{"formula": "gadolinium-doped ZrO₂ in the polar Pca2_1 phase, Gd on 6.25% of cation sites with compensating V_O on 1.56% of O sites", "case": "(111)-oriented film at +2% epitaxial strain, biaxial, one Zr₃₀Gd₂O₆₃ special quasirandom structure, uniform switching through the Pbcm phase, oxygen ions passing through the cation planes", "xc": "r²SCAN+rVV10", "remark": "4f levels left out", "volume per cation site (at the transition state) [Å³]": 34.66, "calculated band gap (at the transition state) [eV]": 3.7}
{"formula": "boron-doped wurtzite GaN (8.33% of cation sites)", "case": "(0001) layer under equibiaxial strain of +3%, one Ga₄₄B₄N₄₈ special quasi-random cell, domain-wall-free polarity inversion through the h-BN-like layered structure", "xc": "r²SCAN+rVV10", "volume per cation site (at the transition state) [Å³]": 22.01, "c/a ratio (at the transition state)": 1.524, "calculated band gap (at the transition state) [eV]": 2.3}
{"formula": "iron-doped ZrO₂ in the polar Pca2_1 phase, Fe on 12.5% of cation sites with compensating V_O on 3.12% of O sites", "case": "zero external stress, random alloy modelled by one Zr₂₈Fe₄O₆₂ SQS", "xc": "r²SCAN+rVV10", "volume per cation site [Å³]": 33.70, "mean polar displacement of the anions from their fluorite sites [Å]": 0.206, "net spin moment of the cell (from a start with parallel spins) [μB]": 20}
{"formula": "germanium-doped ZrO₂ in the polar Pca2_1 phase, Ge on 6.25% of cation sites", "case": "coherent with the (001) plane of the polar phase at -2% biaxial strain, in its own most stable orientation, one SQS supercell (Zr₃₀Ge₂O₆₄)", "xc": "r²SCAN+rVV10", "volume per cation site [Å³]": 34.00, "mean in-plane stress (positive if tensile) [GPa]": 1.2}
{"formula": "carbon-doped HfO₂ in the polar Pca2_1 phase, C on 6.25% of cation sites", "case": "stress-free, single Hf₃₀C₂O₆₄ special quasirandom structure, collective polarization reversal through the Pbcm intermediate with oxygen crossing the cation planes", "xc": "r²SCAN+rVV10", "volume per cation site (at the transition state) [Å³]": 32.96, "calculated band gap (at the transition state) [eV]": 4.0}
{"formula": "erbium-doped Hf₀.₅Zr₀.₅O₂ in the polar Pca2_1 phase, Er on 6.25% of cation sites with compensating V_O on 1.56% of O sites", "case": "zero external stress, random alloy modelled by one Hf₁₅Zr₁₅Er₂O₆₃ SQS", "xc": "r²SCAN+rVV10", "volume per cation site [Å³]": 33.83, "mean polar displacement of the anions from their fluorite sites [Å]": 0.273}
{"formula": "layered hexagonal AlN (layers constrained to be planar) with 8.33% of the cations replaced by La atoms that fill adjacent basal planes one after another", "case": "Al₄₄La₄N₄₈ supercell, zero stress", "xc": "r²SCAN+rVV10", "volume per cation site [Å³]": 21.36, "c/a ratio": 1.292}
{"formula": "polar orthorhombic (Pca21) HfO2 with Ga on 12.5% of the cation sites and Nb on 12.5% of the cation sites", "case": "stress-free, one quasi-random Hf24Ga4Nb4O64 cell, lowest unconstrained path found for polarization reversal in 32 formula units", "xc": "r²SCAN+rVV10", "remark": "the saddle is unconfirmed", "volume per cation site (at the transition state) [Å³]": 33.01, "calculated band gap (at the transition state) [eV]": 3.7}
{"formula": "polar orthorhombic (Pca21) ZrO2 with Y on 3.12% of the cation sites and F on 1.56% of the anion sites", "case": "stress-free, one quasi-random Zr31YO63F cell", "xc": "r²SCAN+rVV10", "volume per cation site [Å³]": 34.09, "mean polar displacement of the anions from their fluorite sites [Å]": 0.287}
{"formula": "P42/nmc-phase ZrO₂ (tetragonal)", "case": "ε_xx = ε_yy = +2% referred to the polar phase's (001) plane, this phase's own lowest-energy orientation", "xc": "r²SCAN+rVV10", "remark": "the tetragonal cell is distorted, and is tetragonal only on average", "volume per cation site [Å³]": 35.23, "mean in-plane stress (positive if tensile) [GPa]": 0.4}
{"formula": "rock salt Al0.75Sc0.25N with Be on 12.5% of the cation sites and compensating vacancies on 4.17% of the N sites", "case": "stress-free, one quasi-random Al30Sc12Be6N46 cell", "xc": "r²SCAN+rVV10", "volume per cation site [Å³]": 18.29}
{"formula": "antipolar orthorhombic (Pbca) HfO₂ doped with 6.25 cat.% Si", "case": "coherent with the (111) plane of the polar phase at 0% biaxial strain, in its own most stable orientation, one SQS supercell (Hf₃₀Si₂O₆₄)", "xc": "r²SCAN+rVV10", "volume per cation site [Å³]": 32.65, "mean in-plane stress (positive if tensile) [GPa]": 1.9}
{"formula": "tetragonal P42/nmc ZrO₂ with Ba substituting 6.25% of the cation sites and charge-compensating vacancies on 3.12% of the O sites", "case": "zero external stress, random alloy modelled by one Zr₃₀Ba₂O₆₂ SQS", "xc": "r²SCAN+rVV10", "remark": "the tetragonal cell is distorted, and is tetragonal only on average", "volume per cation site [Å³]": 34.40}
{"formula": "Pca2₁ Hf₀.₅Zr₀.₅O₂", "case": "(011) film, equibiaxial strain +2%, one SQS realization, cell contents Hf₁₆Zr₁₆O₆₄", "xc": "r²SCAN+rVV10", "volume per cation site [Å³]": 34.32, "mean polar displacement of the anions from their fluorite sites [Å]": 0.269, "mean in-plane stress (positive if tensile) [GPa]": 7.0}
{"formula": "w-Zn₀.₆₇Mg₀.₃₃O with 8.33% Se on the anion sublattice", "case": "zero external stress, random alloy modelled by one Zn₃₂Mg₁₆O₄₄Se₄ SQS", "xc": "r²SCAN+rVV10", "volume per cation site [Å³]": 24.77, "c/a ratio": 1.598, "mean internal parameter u": 0.3822}
{"formula": "magnesium-doped wurtzite ZnO (50% of cation sites)", "case": "(0001) film, -2% biaxial strain, one Zn₂₄Mg₂₄O₄₈ SQS, lowest-barrier unconstrained switching path found, 48 f.u.", "xc": "r²SCAN+rVV10", "volume per cation site (at the transition state) [Å³]": 23.47, "c/a ratio (at the transition state)": 1.682, "calculated band gap (at the transition state) [eV]": 2.4}
{"formula": "antipolar orthorhombic (Pbca) Hf₀.₅Zr₀.₅O₂ doped with 3.12 cat.% Ba, charge-compensated by oxygen vacancies on 1.56% of the O sites", "case": "zero external stress, random alloy modelled by one Zr₁₆Hf₁₅BaO₆₃ SQS", "xc": "r²SCAN+rVV10", "volume per cation site [Å³]": 33.66}
{"formula": "tetragonal Hf₀.₅Zr₀.₅O₂ in P42/nmc with Al at 6.25% of the cation sites, compensating O vacancies at 1.56% and non-compensating O vacancies at 1.56% of the O sites", "case": "zero external stress, random alloy modelled by one Hf₁₅Zr₁₅Al₂O₆₂ SQS", "xc": "r²SCAN+rVV10", "volume per cation site [Å³]": 32.90}
{"formula": "antipolar orthorhombic (Pbca) Hf₀.₅Zr₀.₅O₂ doped with 6.25 cat.% Ga, charge-compensated by oxygen vacancies on 1.56% of the O sites", "case": "coherent with the (111) plane of the polar phase at 0% biaxial strain, in its own most stable orientation, one SQS supercell (Hf₁₅Zr₁₅Ga₂O₆₃)", "xc": "r²SCAN+rVV10", "volume per cation site [Å³]": 33.09, "mean in-plane stress (positive if tensile) [GPa]": 0.2}
{"formula": "scandium-doped Hf₀.₅Zr₀.₅O₂ in the polar Pca2_1 phase, Sc on 6.25% of cation sites with compensating V_O on 1.56% of O sites", "case": "(111) film, +2% biaxial strain, one Hf₁₅Zr₁₅Sc₂O₆₃ SQS, lowest-barrier unconstrained switching path found, 32 f.u.", "xc": "r²SCAN+rVV10", "volume per cation site (at the transition state) [Å³]": 34.12, "calculated band gap (at the transition state) [eV]": 4.2}
{"formula": "zinc blende GaN with Lu on 8.33% of the cation sites", "case": "stress-free, one quasi-random Ga44Lu4N48 cell", "xc": "r²SCAN+rVV10", "volume per cation site [Å³]": 23.39}
{"formula": "HfO₂, tetragonal, S.G. P42/nmc, cation sites 6.25% Y and 6.25% Nb", "case": "coherent with the (001) plane of the polar phase at -2% biaxial strain, in its own most stable orientation, one SQS supercell (Hf₂₈Y₂Nb₂O₆₄)", "xc": "r²SCAN+rVV10", "remark": "the tetragonal cell is distorted, and is tetragonal only on average", "volume per cation site [Å³]": 33.21, "mean in-plane stress (positive if tensile) [GPa]": -5.2}
{"formula": "cerium-doped Hf₀.₅Zr₀.₅O₂ in the polar Pca2_1 phase, Ce on 12.5% of cation sites", "case": "(001) film, equibiaxial strain +2%, one SQS realization, cell contents Hf₁₄Zr₁₄Ce₄O₆₄", "xc": "r²SCAN+rVV10", "volume per cation site [Å³]": 35.45, "mean polar displacement of the anions from their fluorite sites [Å]": 0.245, "mean in-plane stress (positive if tensile) [GPa]": 7.8}
{"formula": "polar orthorhombic (space group No. 29, Pca2_1) Hf₀.₅Zr₀.₅O₂ containing W on 6.25% of cation sites and compensating cation-site vacancies on 3.12% of cation sites", "case": "stress-free, one SQS (Zr₁₅Hf₁₄W₂O₆₄), homogeneous switching, polar layers become spacers and spacers become polar", "xc": "r²SCAN+rVV10", "remark": "another path to the same state is lower", "volume per cation site (at the transition state) [Å³]": 35.49, "calculated band gap (at the transition state) [eV]": 3.1}
{"formula": "carbon-doped ZrO₂ in the polar Pca2_1 phase, C on 6.25% of cation sites", "case": "no applied stress, one quasirandom Zr₃₀C₂O₆₄ supercell, single-domain homogeneous reversal by way of the T phase (P4_2/nmc)", "xc": "r²SCAN+rVV10", "remark": "the tetragonal structure is distorted", "volume per cation site (at the transition state) [Å³]": 33.96, "calculated band gap (at the transition state) [eV]": 4.3}
{"formula": "monoclinic (P21/c) ZrO2 with Ce on 12.5% of the cation sites", "case": "clamped to the polar phase's (111) plane at +2% biaxial strain, in its own lowest orientation, one quasi-random Zr28Ce4O64 cell", "xc": "r²SCAN+rVV10", "volume per cation site [Å³]": 34.92, "mean in-plane stress (positive if tensile) [GPa]": -1.0}
{"formula": "antipolar orthorhombic (Pbca) ZrO₂ doped with 6.25 cat.% Be, charge-compensated by oxygen vacancies on 3.12% of the O sites", "case": "zero external stress, random alloy modelled by one Zr₃₀Be₂O₆₂ SQS", "xc": "r²SCAN+rVV10", "volume per cation site [Å³]": 33.66}
{"formula": "AlN with 25% cation-site B doping in the layered-hexagonal (h-BN-type) phase, layers held planar", "case": "zero external stress, random alloy modelled by one Al₃₆B₁₂N₄₈ SQS", "xc": "r²SCAN+rVV10", "volume per cation site [Å³]": 18.76, "c/a ratio": 1.536}
{"formula": "tetragonal (P42/nmc) HfO2 with Ca on 6.25% of the cation sites and compensating vacancies on 3.12% of the O sites", "case": "clamped to the polar phase's (111) plane at -2% biaxial strain, in its own lowest orientation, one quasi-random Hf30Ca2O62 cell", "xc": "r²SCAN+rVV10", "remark": "the tetragonal cell is distorted, and is tetragonal only on average", "volume per cation site [Å³]": 32.96, "mean in-plane stress (positive if tensile) [GPa]": -3.8}
{"formula": "gadolinium-doped Hf₀.₅Zr₀.₅O₂ in the polar Pca2_1 phase, Gd on 6.25% of cation sites with compensating V_O on 1.56% of O sites", "case": "(001)-oriented film at +1% epitaxial strain, biaxial, one Hf₁₅Zr₁₅Gd₂O₆₃ special quasirandom structure, uniform switching through the t-phase", "xc": "r²SCAN+rVV10", "remark": "the tetragonal structure is no minimum here, so the path may pass by others; 4f levels left out", "volume per cation site (at the transition state) [Å³]": 34.44, "calculated band gap (at the transition state) [eV]": 4.0}
{"formula": "Pca2₁ HfO₂", "case": "ε_xx = ε_yy = -2% referred to the polar phase's (001) plane, this phase's own lowest-energy orientation", "xc": "r²SCAN+rVV10", "volume per cation site [Å³]": 33.08, "mean in-plane stress (positive if tensile) [GPa]": -0.5}
{"formula": "indium-doped wurtzite GaN (33.3% of cation sites)", "case": "(0001) film, equibiaxial strain -1%, one SQS realization, cell contents Ga₃₂In₁₆N₄₈", "xc": "r²SCAN+rVV10", "volume per cation site [Å³]": 24.80, "c/a ratio": 1.650, "mean internal parameter u": 0.3745, "mean in-plane stress (positive if tensile) [GPa]": -3.8}